Compound & System & Method & Remark & Result \\
\hline
unsupported (110) nanosheet comprising 6 cationic layers of t-ZrO$_2$ (P42/nmc) & indexed on a 3.6 × 3.6 × 5.2 Å cell, with 1 HF taken up on each face per 26 Å² cell & r2SCAN on r2SCAN+rVV10 geometries & not checked against measurements; the bare film is only metastable; it may have no barrier to the lower form; only metastable & ΔE$_{ads}$ per HF vs. the bare slab (exothermic if negative) -2.296 eV \\
unsupported (001) nanosheet comprising 6 cationic layers of t-HfO$_2$ (P42/nmc) & indexed on a 3.6 × 3.6 × 5.2 Å cell, with 2 × (O added as a peroxide) on each face per 25 Å² cell & LDA on r2SCAN+rVV10 geometries & not checked against measurements; the bare film is only metastable; it may have no barrier to the lower form; only metastable & peroxide formation energy per added O, referenced to the clean slab and O$_2$ (negative = exothermic) -0.131 eV \\
Pca2_1 Hf$_{0.5}$Zr$_{0.5}$O$_2$ (011) slab in vacuum (8 cation layers) & polar axis c, Hf and Zr in alternate planes, with 2 × (OH⁻ added on the positive face and H⁺ added on the negative face) per 37 Å² cell & r2SCAN on r2SCAN+rVV10 geometries & not checked against measurements; includes the effect of the field from its faces' net charge; the bare film is only metastable; it may have no barrier to the lower form; only metastable & H$_2$O adsorption energy per pair of charges placed on the faces, relative to the clean slab (negative if exothermic) -1.683 eV \\